Computed values

compound  space group  case  functional  remark  result
HfₓZr₁₋ₓO₂ (x = 0.1)  Pbca  randomly mixed alloy  HSE06  -  band gap from the valence band maximum to the conduction band edge near k = (0.37, 0, 0) 5.43 eV
Mg(ClO₄)₂(011) slab  P2₁/c  terminated by O over half a layer of O, Cl and 2 O  r2SCAN  -  outward displacement of the outermost O atoms relative to the slab centre -0.06 Å
thortveitite-type Mn₂V₂O₇(111) slab  -  terminated by O over O  r²SCAN+U  -  E_surf 0.7 J m-2
Sc5Si2Te  I4/mcm  (110) surface, ending in 2 Sc over Si  r2SCAN  -  electron work function 3.0 eV
As₂Se₃  P-1  N dopant on a Se site (N_Se), site 2i at 0.32 0.78 0.89, in the growth that favours it most  r²SCAN+rVV10 with HSE06 band edges  further charges may be stable  energy of defect formation with the Fermi level at the gap centre 2.43 eV
BaZr(BO3)2  R-3c  (0001) surface, ending in half a plane of Ba over BO3  r2SCAN  -  isotropic part of the surface stress tensor (positive for tension) -2.0 N/m
Sr₂ScTaO₆  P2₁/c  N dopant on an O site (N_O), site 4e at 0.32 0.23 0.03, in the growth that favours it most  r²SCAN with HSE06 band edges  further charges may be stable  energy of defect formation with the Fermi level at the gap centre 1.48 eV
Al0.369Ga0.631P  F-43m  random alloy  r2SCAN  -  formation enthalpy -0.6 eV/atom
Ta₂Mo₂O₁₁  R-3m  vacant O site (Va_O), site 18h at 0.16 0.84 0.08  r²SCAN+rVV10 with HSE06 band edges  further charges may be stable  PL FWHM (300 K, hole capture, initial charge +1) 0.78 eV
TlBe2(BO3)F2  R32  (10-14) surface, ending in O over Be  r2SCAN  -  E_surf 0.5 J m-2
Ca₂MgPt₂(001) slab  Immm  terminated by Ca over MgPt₂  r2SCAN  -  E_surf 0.8 J m-2
C₁₄H₈Cu₂N₆O  C2/c  vacant N site (Va_N), site 8f at 0.13 0.18 0.13  HSE06  -  charge-state transition level (0/-) referenced to the VBM 0.93 eV; charge-state transition level (0/-) under the CBM 0.91 eV
KHfS2F  P21/m  Cl on S's site, site 2e at 0.66 0.25 0.37, in the growth that favours it most  r²SCAN with HSE06 band edges  -  defect formation energy at the valence band maximum (q = +1) -1.87 eV; defect formation energy at the valence band maximum (q = 0) 0.80 eV
NiₓGe₁₋ₓO (x = 0.75)  Fm-3m  randomly mixed alloy  r²SCAN+U  The cell didn't keep the structure that is given, since its atoms moved up to 1.4 Å from their sites and it was strained by 12%, so its values are those of a distorted form  mixing enthalpy -14.7 meV atom⁻¹; enthalpic interaction parameter -0.157 eV per shared site; density 5.99 g/cc; deviation from Vegard's law, (V − V_Vegard)/V_Vegard 10.4 %
Y₂SiSe(001) slab  I4₁/amd  terminated by Y₂SiSe over Y₂SiSe  r2SCAN  -  E_surf 0.8 J m-2
AgCuInGaTe4  I-4  Ga vacancy  r²SCAN+rVV10 with HSE06 band edges  further charges may be stable  no. of unpaired e⁻ (charge 0) 1; no. of unpaired e⁻ (charge -2) 1; no. of unpaired e⁻ (charge -3) 0.00